Computed values

Crystal & Symmetry & System & Method & Remark & Result \\
\hline
a-La2Si2O7 & - & one He atom, most stable site in a single supercell, center 2.55 Å from the nearest unperturbed host atom, shortest guest–host distance d(He–O) = 2.59 Å, static & r2SCAN+rVV10 & a learned potential made the glass & QTAIM charge of He -0.02 e; largest single-atom displacement of the glass network 0.05 angstrom; ΔE_strain of the amorphous host 0.01 eV \\
acetylacetone (enol) adsorbed on Ge(100)-(2×1), with one SH and one H on each dimer, and every SH on the same side of the row & - & molecularly adsorbed at 0.78 per nm² & ωB97M-V//r2SCAN+rVV10 & not checked against measurements & adsorbate binding energy E_b (more negative = stronger binding) -0.58 eV \\
amorphous Ga-Zn oxide (Ga:Zn = 2:1) & - & O atom (bonded to 2 Ga and 1 Zn at 1.87 to 2.00 Å), defect-free, quenched sample 5 & HSE06 on r2SCAN geometries & such values missed their lab check; a learned potential made the glass & ¹⁷O quadrupole coupling C_Q (eQV_zz/h) 2.87 MHz \\
Mo3Al & Pm-3n, #223 & B in an interstitial position, B2H6 and H2 partial pressures of 1 bar each, compound formation neglected & RPBE on rescaled r2SCAN geometries & not checked against measurements & log₁₀ c_eq (dissolved B atoms per host atom, T = 100 °C) -24.8; log₁₀ c_eq (dissolved B atoms per host atom, T = 400 °C) -11.2; log₁₀ c_eq (dissolved B atoms per host atom, T = 800 °C) -4.8 \\
dimerized Si(100) (2×1) with a monolayer of Cl, one on each dimer atom & - & N atom (in C6H18AlN3; bonded to 2 C and Al; one of 2 alike) of reacted Al(NMe2)3 (turned into C6H18AlClN3 (with Cl from the slab, on Si)), θ = 0.85 nm⁻² & PBEsol ΔSCF on r2SCAN+rVV10 geometries & its lab check passed, but had no case like this; other products may be lower & binding energy E_b of the nitrogen 1s level with respect to the vacuum level of the surface without adsorbates (calibrated to one measured line) 402.46 eV \\
clean GaN(10-10) & - & O atom (in O4Ru; bonded to Ru, and to 2 Ga of the surface) of reacted RuO4 (split into O3Ru (on Ga and N) and O (on Ga)), θ = 1.01 nm⁻² & r2SCAN ΔSCF on r2SCAN+rVV10 geometries & its lab check passed, but had no case like this; other products may be lower; less sure, as electrons probably drifted into a level that the hole pulls down & binding energy E_b of the oxygen 1s level with respect to the vacuum level of the surface without adsorbates (calibrated to one measured line) 534.56 eV \\
gaseous LaH(tBu)2 & - & name: bis(tert-butyl)hydridolanthanum & PBE0-D3(BJ)//ωB97X-D3(BJ) & not checked against measurements & vertical ionization potential 6.73 eV; adiabatic ionization energy 5.99 eV; vertical electron affinity 0.39 eV; adiabatic electron affinity EA_ad (anion undergoes rearrangement) 0.57 eV; anion VDE (rearranged anion structure) 0.68 eV \\
CdTe (F-43m) with Cu on 6.25% of the Cd sites (9.0×10²⁰ cm⁻³) & - & periodic array of neutral dopants, at the undoped r2SCAN+rVV10 lattice, no spin-orbit coupling & LAK on r2SCAN geometries & not checked against measurements & Fermi level position below the valence band maximum 0.149 eV; energy difference between the conduction band edge and the Fermi level (E_c − E_F) 1.398 eV \\
reaction H2O2* → 2 OH* on Rh(111) precovered with 1.9 (MeCp) per nm² & - & slab area 1.57 × 10⁻¹⁴ cm² per cell & harmonic transition-state theory on RPBE//rev-vdW-DF2 & - & log10 k_fwd (s⁻¹) at 200 °C 13.0; log10 k_fwd (s⁻¹) at 300 °C 13.1; log10 k_fwd (s⁻¹) at 400 °C 13.1; base-10 logarithm of the per-site reverse rate constant in s⁻¹ at 300 °C and unit coverages -7.9 \\
amorphous In-Ga-Zn-O (In:Ga:Zn = 1:3:2) & - & O atom (bonded to 1 In and 2 Zn; 2.88 Å from the defect) at interstitial H (charge +1; as a hydroxyl; nearest metals Ga at 2.4 Å, Zn at 2.6 Å, Ga at 2.7 Å, Ga at 2.9 Å and Zn at 3.0 Å) & r2SCAN meta-GGA & not checked against measurements; a learned potential made the glass; without the cell's charged background, about 0.2 eV higher per unit of positive charge; with the core hole its sign may differ & O 1s BE shift (initial state only) vs. mean O BE of the defect-free film -0.47 eV; ΔE_B(O 1s, initial state) with respect to the same site in the defect-free cell 0.24 eV \\
α-quartz SiO2 & P3221 & B on Si's site next to interstitial Cu, net spin 1 μB at charge -1 and 0 μB at charge -2, in a metastable form at charge -1 & DD-r2SCAN & it has rearranged away from the named sites; one charge is never the lowest (negative U) & trap level E_t − E_v (−2/−1) 6.78 eV; trap depth E_c − E_t (−2/−1) 3.80 eV \\
hexagonal lanthanum oxide & P-3m1, #164 & N incorporated on the O sublattice neighboring Al incorporated on the La sublattice, charge 0, spin 1/2, on the O site with 6 La at a mean 2.73 Å, about Cs symmetry, nucleus: La with 6 O at 2.39 to 2.74 Å and 1 N at 2.43 Å, 2.43 Å from the atom with the most spin & PBEsol on HSE06 geometries & this charge is never the stable one & atomic spin population (Voronoi partitioning) 0.062 electrons \\